First-principles data

Formula, Case, Functional, Remark, Result
t-phase Hf0.5Zr0.5O2 (space group P42/nmc) with 6.25 cation% Ce, "clamped to the polar phase's (111) plane at -1% biaxial strain, in its own lowest orientation, one quasi-random Hf15Zr15Ce2O64 cell", GGA-PBEsol, the same calculation in r2SCAN+rVV10 missed its lab check; functionals disagree widely, "mean static permittivity (at fixed strain) 75.4; static permittivity normal to the film (at fixed strain, with its fourfold axis at about 55° to the film's normal) 112.1; lowest principal static permittivity (at fixed strain) 20.5; middle principal static permittivity (at fixed strain) 53.0; highest principal static permittivity (at fixed strain) 152.6"
polar orthorhombic (Pca21) HfO2 with Si on 3.12% of the cation sites and uncompensated vacancies on 1.56% of the O sites, "stress-free, one quasi-random Hf31SiO63 cell", HSE, not checked against measurements, mean static permittivity (at fixed strain) 21.6; mean optical permittivity 4.52; static permittivity along the long axis a (at fixed strain) 18.7; static permittivity along b (at fixed strain) 24.0; static permittivity along the polar axis c (at fixed strain) 22.0
polar orthorhombic (Pca21) ZrO2 with Bi on 12.5% of the cation sites and compensating vacancies on 3.12% of the O sites, "stress-free, one quasi-random Zr28Bi4O62 cell", DFT-LDA, -, mean static permittivity (at fixed strain) 27.6; static permittivity along the long axis a (at fixed strain) 23.4; static permittivity along b (at fixed strain) 28.3; static permittivity along the polar axis c (at fixed strain) 30.9
polar orthorhombic (Pca21) ZrO2 with Sc on 6.25% of the cation sites and compensating vacancies on 1.56% of the O sites, "(111) film at -1% biaxial strain, one quasi-random Zr30Sc2O63 cell", r²SCAN, not checked against measurements, mean static permittivity (at fixed strain) 24.7; static permittivity normal to the film (at fixed strain) 24.9; mean optical permittivity 4.98; static permittivity along the long axis a (at fixed strain) 21.0; static permittivity along b (at fixed strain) 25.9; static permittivity along the polar axis c (at fixed strain) 27.3
tetragonal (P42/nmc) ZrO2 with Sc on 12.5% of the cation sites and F on 6.25% of the anion sites, "stress-free, one quasi-random Zr28Sc4O60F4 cell", r²SCAN, "the same calculation in r2SCAN+rVV10 missed its lab check; the tetragonal cell is distorted, and is tetragonal only on average", mean static permittivity (at fixed strain) 36.7; lowest principal static permittivity (at fixed strain) 19.3; middle principal static permittivity (at fixed strain) 38.4; highest principal static permittivity (at fixed strain) 52.5
"Hf0.5Zr0.5O2 with the monoclinic P21/c structure, Y acceptors on 6.25% of the cation sublattice, O-site vacancies (1.56%) providing charge compensation", "clamped to the polar phase's (001) plane at +2% biaxial strain, in its own lowest orientation, one quasi-random Hf15Zr15Y2O63 cell", r2SCAN+rVV10, not checked against measurements, "mean static permittivity (at fixed strain) 18.1; static permittivity normal to the film (at fixed strain, with its long axis in the film's plane and its twofold axis in the film's plane) 20.2; mean optical permittivity 4.62; lowest principal static permittivity (at fixed strain) 15.6; middle principal static permittivity (at fixed strain) 18.4; highest principal static permittivity (at fixed strain) 20.2"
rutile TiO2, "(111) film clamped to the lattice of RhO2, space group C2/m, the ideal rutile cell's axes a ≤ b, single domain at 0 K and fixed strain", r2SCAN+rVV10 with PBEsol's Born charges and ε∞, this method missed its lab check; its symmetry isn't settled; undoped rutile TiO2 comes out much too soft, mean static permittivity 227; static permittivity normal to the film 279; static permittivity along a 151; static permittivity along b 151; static permittivity along c 378
"Hf0.5Zr0.5O2 with the monoclinic P21/c structure, Sc acceptors on 12.5% of the cation sublattice, O-site vacancies (3.12%) providing charge compensation", "stress-free, one quasi-random Hf14Zr14Sc4O62 cell", r2SCAN+rVV10, -, mean static permittivity (at fixed strain) 17.8; lowest principal static permittivity (at fixed strain) 15.3; middle principal static permittivity (at fixed strain) 18.7; highest principal static permittivity (at fixed strain) 19.5